orthorhombic BaHg₂Bi₄ [Cmmm, No. 65] by rev-vdW-DF2 (remark: doubtful) -> density of states within about 0.2 eV of the Fermi level 0.489 states/eV per atom
tetragonal Y₂Co₄Si₃P [P4mm, No. 99], +1% [110] uniaxial strain by PET-OMat-S (machine-learned potential) -> volume 14.5 Å³/atom
rhombohedral In₄GaP₄Bi [R3m, No. 160], -3% biaxial strain parallel to (0001) by PBEsol -> density of states within about 0.2 eV of the Fermi level 0.195 states/eV per atom, energy relative to the unstrained cell 16.20 meV/atom, mean in-plane stress, positive in tension -3.439 GPa
Ca5PdAg4 [P4/mmm] by LDA -> energy of formation -0.41 eV/atom
trigonal CdMg₅SSe₅ [P3m1, No. 156] by HSE06 -> calculated band gap 3.21 eV
tetragonal Nb₆AlGa [P-4m2, No. 115] by r2SCAN -> density of states within about 0.4 eV of the Fermi level 1.170 states/eV per atom
monoclinic CsNa₂TaTeSe₃ [Cm, No. 8] by WC -> volume 32.1 Å³/atom
tetragonal Sr₄Sb₂O [I4mm, No. 107] by LDA (remark: doubtful) -> mean electron mass 0.17 m_e
Co2AgCu [P4mm] by r2SCAN -> volume 12.7 Å³/atom
trigonal PbHgS₂ [P3m1, No. 156], under an applied pressure of 2 GPa by SCAN -> hole mass (harmonic mean over directions) 0.640 m_e
Ca6As3P [Cm], on the lattice of Sr6As3P by LDA -> hole mass (harmonic mean over directions) 0.293 m_e
rhombohedral S [R-3, No. 148], under an applied pressure of 4 GPa by DSH -> calculated band gap 3.14 eV; vs observed: S (Fddd) at ambient pressure: band gap = 2.65 eV (direct)
rhombohedral MoAgCl₆ [R-3, No. 148] by r2SCAN -> net moment 0.12 μB/atom
MnRu2Li [Fm-3m] by WC (remark: not the ground state) -> density of states within about 0.2 eV of the Fermi level 1.151 states/eV per atom, mean Fermi velocity 2.522 10⁵ m/s, spin polarisation near the Fermi level 47.83 %, largest spin moment on one atom 0.768 μB
orthorhombic Hf₂C [Pnma, No. 62] by SevenNet-l3i5 (machine-learned potential) -> energy of formation -0.72 eV/atom
monoclinic SnSe [P2₁/m, No. 11], -1% [100] uniaxial strain by rVV10 (remark: doubtful) -> hole mass (harmonic mean over directions) 0.161 m_e; vs observed: unstrained SnSe (orthorhombic, distorted NaCl, Pnma): hole mass = 0.15 m_e
Cu2MoSe4 [Ama2] by LDA -> density of states within about 0.4 eV of the Fermi level 0.525 states/eV per atom
Cs4Pd2Te3Se [C2/m], Cm order with 0% unlike pairs by r2SCAN -> energy of formation -0.99 eV/atom
Nb2MoCo [P4/mmm] by MACE-MPA-0 (machine-learned potential) -> volume 15.7 Å³/atom
orthorhombic TaMoCo₃Al₃ [Pmm2, No. 25] by PBEsol -> volume 13.2 Å³/atom
trigonal B₂PAs [P3m1, No. 156], ε_biax = +2.4% in the (0001) plane, all other strains zero by PBEsol -> static permittivity 9.6
trigonal Cs₂LiCrH₆ [P-3m1, No. 164], (0001)-layered antiferromagnetic order by SOGGA -> volume 16.1 Å³/atom
NbMoS₄, two-dimensional structure, +1% equibiaxial in-plane strain by r2SCAN -> density of states within about 0.2 eV of the Fermi level 0.418 states/eV per atom, energy relative to the unstrained cell 2.842 meV/atom, mean in-plane stress, positive in tension 1.549 N/m
CaPbAl2O5 [Cm] by PBEsol+D3 -> calculated band gap 2.07 eV
monoclinic C₆H₄INO [P2₁, No. 4] by GAM (remark: doubtful: it includes the strain energy of another functional's geometry) -> energy of formation 0.00 eV/atom
triclinic Cs₂Cu₂HfSe₄ [P1, No. 1] by PBEsol -> energy of formation -0.88 eV/atom
tetragonal Hf₅Sb₄ [I4/m, No. 87] by r2SCAN -> density 10.10 g/cm³, mean distance to the nearest neighbour 2.914 Å, lattice constant a 10.92 Å, mean distance from the Hf site to its first shell of neighbours 3.104 Å
orthorhombic Hf₃TiN₂ [Amm2, No. 38], -1% biaxial strain parallel to (001) by PBEsol -> density of states within about 0.2 eV of the Fermi level 0.434 states/eV per atom, energy relative to the unstrained cell 4.522 meV/atom, mean in-plane stress, positive in tension -5.047 GPa
cubic UPt₄Ag [F-43m, No. 216] by MS1 (remark: doubtful: the cells may be in different spin or electronic states, so their differences needn't come from the stated change) -> energy of formation -0.51 eV/atom
orthorhombic CrFeH [Pmma, No. 51] by PBEsol+DMFT -> largest lasting moment of a d shell in the paramagnet 0.273 μB, largest instantaneous moment of a d shell 1.982 μB, mass enhancement of the quasiparticles 1.415
tetragonal LuNiP₂ [P4/nmm, No. 129] by PBEsol -> density of states within about 0.2 eV of the Fermi level 0.747 states/eV per atom
orthorhombic Tl₂AgSb [Amm2, No. 38] by r2SCAN -> lattice constant a 4.770 Å, lattice constant b 5.941 Å, lattice constant c 8.245 Å, density 9.074 g/cm³, mean distance to the nearest neighbour 2.892 Å, shortest distance from Sb to its first shell of neighbours 2.755 Å